First-principles data

Compound	Symmetry	Functional	Remark	Enthalpy of mixing ΔH_mix from the I-42m end members Li3PSe4 and Ag3PSe4 [meV per atom]
tetragonal Ag2LiPSe4	I-42m	M06-SX	doubtful: it includes the strain energy of another functional's geometry	7.521